Calculated properties

rev-vdW-DF2 gives BCl2 adsorbed on W(110) (remark: some starts fell apart, so it may be short-lived) a d_min(Cl–W), adsorbate Cl to surface W of 2.59 Å, a d_min(B–W), adsorbate B to surface W of 2.21 Å and a maximum Cl-B bond length within the adsorbate of 1.94 Å.
vdW-DF2 gives atomic Cl adsorbed on bare WC(0001), ending in W (1.14/nm² coverage) a d_min(Cl_ads-W_surf) of 2.58 Å.
r2SCAN+rVV10 predicts that Si(nPr)Cl3 adsorbed on bare monoclinic WO3(001) (adsorbed without dissociation, 0.92/nm²) (remark: at best metastable, as a reacted form is lower in r2SCAN+rVV10) has a d_min(Cl_ads-W_surf) of 3.04 Å and a largest change in Si-Cl bond length on adsorption of 0.042 Å.